Calculated properties

Crystal  Symmetry  System  Functional  Remark  Surface energy σ [J m⁻²]
V<sub>2</sub>RhC  No. 160  (11-20)-oriented surface, 5.7 Å thin film  BEEF-vdW  doubtful: it includes the strain energy of another functional's geometry  2.86